First-principles data

Crystal  Symmetry  System  Functional  Result
Ba2Pd6GeAs  R-3m  -  LDA  electronic density of states near the Fermi level (within about 0.2 eV) 0.421 states/eV per atom
PdPt4  C2/m  at 12 GPa  HSE06  calculated band gap 0.00 eV
Au5Li4  I4/mmm  -  PET-MAD-S 1.6 (machine-learned potential)  enthalpy of formation -0.43 eV atom⁻¹
SrMgHg2In2  P-3m1  -  MS1  electronic density of states near the Fermi level (within about 0.2 eV) 0.400 states/eV per atom